Mg2Cd3Se3Te2 [R3m], (11-20) surface, 8.8 Å film; PBEsol; γ_surf: 0.32 J/m^2
AlFe₃Ge (101̄1) [R3̄m, #166], 12.6 Å film; MACE-MPA-0 (machine-learned potential); γ_surf: 1.64 J/m^2
Ga₂La₅ (110) [Ibam, #72], 14.0 Å film; MACE-MPA-0 (machine-learned potential); γ_surf: 0.69 J/m^2
Ti₄C₂O (001) [C2/m, #12], 9.2 Å film; MACE-MPA-0 (machine-learned potential); γ_surf: 2.18 J/m^2
La₃B₂N₄ (100) [Immm, #71], 3.6 Å film; HSEsol+SOC (remark: doubtful: it includes the strain energy of another functional's geometry); γ_surf: 1.07 J/m^2
GaRu₂W (110) [P4/mmm, #123], 8.4 Å film; PET-OMAD-S (machine-learned potential); γ_surf: 2.32 J/m^2
Al₂CuSe₄ (101) [I4̄2m, #121], 14.3 Å film; LDA (remark: doubtful: it includes the strain energy of another functional's geometry); γ_surf: 0.79 J/m^2
Sn₃Pd₂RhY₂La (010) [Amm2, #38], 6.5 Å film; HSE03 (remark: doubtful: it includes the strain energy of another functional's geometry); γ_surf: 1.27 J/m^2
AlAgPdHf (110) [F4̄3m, #216], 9.1 Å film; PET-OMAD-S (machine-learned potential); γ_surf: 1.43 J/m^2
Au₃Pd₃Mg (101̄0) [P6₃/m, #176], 12.8 Å film; r2SCAN; γ_surf: 1.29 J/m^2
Rb2LiRhBr6 [P-3m1], (11-20) surface, 14.5 Å film; HSE06; γ_surf: 0.13 J/m^2
ScY₃Mg₂ (101) [P4/mmm, #123], 3.5 Å film; PBEsol; γ_surf: 1.22 J/m^2